DFT results

## MnPt3Sb8(0001) surface [R-3], 11.1 Å film
PBEsol results
remark: not the ground state
mean NN distance: 2.662 Å
slab thickness between the outermost nuclei: 9.581 Å
shortest interatomic distance d_min: 2.605 Å

## SrNiSi3(100) surface [I4mm], 10.4 Å film
r²SCAN results
mean NN distance: 2.465 Å
slab thickness between the outermost nuclei: 8.569 Å
shortest interatomic distance d_min: 2.216 Å